amorphous InGaZnO4, reaction Zn-O + HF → Zn-F + H-O of one molecule with one Zn-O bond, at one 2 Å bond picked for a low transition state, with the attacked Zn bonded to 4 O, and the leaving O to 1 Ga, 2 Zn and 1 In at angles of 111°, 120° and 122° to the bond; PBE0-D3(BJ) on r²SCAN+rVV10 geometries (remark: a learned potential made the glass; the molecule falls apart with no barrier); theoretical Γ-point band gap of the product supercell: 3.31 eV
amorphous SiO₂ with 4.1 OH/nm², reaction [C2H2N3]* + HfCp(NMe2)3 → NMe2* + [C2H2N3]Hf(C5H5)(NMe2)2 (HfCp(NMe2)3 = (cyclopentadienyl)tris(dimethylamido)hafnium) at a full inhibitor layer of 1,2,4-triazole (bound by triazole + OH* → C2H2N3* + H2O; 3.4 per nm²), 1.45 nm² periodic slab model; r²SCAN+rVV10 (remark: not checked against measurements; one patch of a glass that a learned potential made; the separated products may be too high; the slab has a lower form); E(separated products) − E(separated reactants): -0.72 eV
hydroxylated monoclinic HfO2(-111), with 2.3 terminal OH and 2.3 bridging OH per nm², surface Hf atom (bonded to 6 O, and to Se of the adsorbate; 1.7 Å below the adsorbate-free surface's top heavy atom) beside reacted H2Se (split into HSe (on Hf) and H (on O)), coverage 0.76 per nm²; r²SCAN ΔSCF on r²SCAN+rVV10 geometries (remark: its lab check passed, but had no case like this; other products may be lower; less sure for a transition metal in a compound); Hf 4f7/2 relative binding energy (substrate line set to zero): -0.04 eV; Hf 4f7/2 XPS shift due to initial-state effects, measured from the substrate's own peak: 0.02 eV; final-state contribution to the Hf 4f7/2 core-level shift relative to the substrate peak: -0.06 eV
Si(111), with one H on each top Si atom, Hf atom (in C9H24HfN3; bonded to 3 N, and to Si of the surface) of the adsorbed product of the step Si-H* + Hf(NEtMe)4 → Si-Hf(NEtMe)3* + HNEtMe, coverage 0.87 per nm²; r²SCAN ΔSCF on r²SCAN+rVV10 geometries (remark: not checked against measurements; the product may have lower forms; less sure for a transition metal in a compound); Hf 4f7/2 XPS chemical shift vs. Hf bonded to 4 N in TEMAHf vapor: 0.16 eV; initial-state part of the Hf 4f7/2 shift (relative to Hf bonded to 4 N in gaseous Hf(NEtMe)4): 1.46 eV; final-state (screening) part of the Hf 4f7/2 shift (relative to Hf bonded to 4 N in gaseous Hf(NEtMe)4): -1.30 eV